Simulation summary

* VMoN [P31m]: revTPSS (remark: doubtful: it includes the strain energy of another functional's geometry) formation energy per atom -0.65 eV per atom
* ordered CdS0.2Se0.2Te0.6 [R3m], uniaxial strain ∥ [0001]: +0.8%: Stillinger-Weber (force field) V/N 30.8 Å³/atom
* Mo-Nb-Pd compound MoNb6Pd [I4/mmm]: HSE06 hybrid DFT density of states N(E) averaged over approximately E_F ± 0.2 eV 0.560 states/eV per atom, modulus of rigidity (Hill average) 68.61 GPa, Young's modulus E in the Hill approximation 185.0 GPa, second-order elastic constant C11 301.6 GPa, second-order elastic constant C12 170.8 GPa, second-order elastic constant C13 150.0 GPa
* Ga5Al3TeSe7 [P3m1]: HSE06+D3(BJ) (remark: without LO-TO splitting) highest phonon wavenumber at q = 0 (without LO–TO splitting) 472 cm^-1
* AlB2N2P [I-4m2]: vdW-DF2 frequency of the lowest Γ-point optical mode (negative values denote imaginary frequencies) 174.4 cm^-1
* Ba-Sr-Ag-Bi compound BaSrAgBi [F-43m], at p = 6 GPa: LC-ωPBE+SOC theoretical min. direct gap 3.786 eV
* ZrRhCo4 [F-43m]: r2SCAN meta-GGA frequency of the lowest Γ-point optical mode (negative values denote imaginary frequencies) 135.6 cm^-1
* MoAs2 [C2/m], +1.6% biaxial strain in the (001) plane, other dimensions held: HSE06 hybrid DFT theoretical bandgap energy 0.00 eV; vs measured: unstrained MoAs2 (C2/m): band gap = 0 eV (a metal, no gap)
* InGa4Al3As8 [R3m]: r2SCAN meta-GGA V/N 23.5 Å³/atom
* ordered In0.5Al0.25Ga0.25P0.75As0.25 [Cm], +0.5% biaxial strain parallel to (010): r2SCAN meta-GGA energy difference ΔE with respect to the unstrained lattice 0.565 meV/atom, half-trace of the in-plane stress tensor (compression negative) 0.765 GPa
* strontium aluminum oxide (SrAl2O4) [Ama2]: DFT (PBEsol) formation energy per atom -3.07 eV per atom; vs measured: SrAl2O4 (P21): formation enthalpy = -2340.5 kJ/mol, or -3.4654 eV/atom (298 K)
* SrHgSn [P63mc], -2% uniaxial strain along [0001]: DFT (PBEsol) V/N 27.6 Å³/atom
* ordered Hg0.8Zn0.2S0.6Se0.4 [R3m]: Stillinger-Weber (force field) second-order elastic constant C44 21.90 GPa, Hill-averaged Poisson ratio 0.334, polycrystalline longitudinal sound velocity 3.658 km s⁻¹, polycrystalline transverse sound velocity 1.825 km s⁻¹, Debye temperature (elastic) 207.9 K
* Cr-Mo-Ir-Zn compound CrMo2Ir6Zn3 [Cmmm]: BLYP (remark: doubtful: it includes the strain energy of another functional's geometry) formation energy per atom -0.21 eV per atom
* calcium indium oxide (CaIn2O4) [Cmcm]: r²SCANh theoretical bandgap energy 3.18 eV; vs measured: CaIn2O4 (Pnma): band gap = 3.2 eV (powder, approximate, RuO2-loaded photocatalyst)
* HfCdCu2Se2Te2 [Fmm2], +0.5% biaxial strain parallel to (001): DFT-LDA V/N 25.4 Å³/atom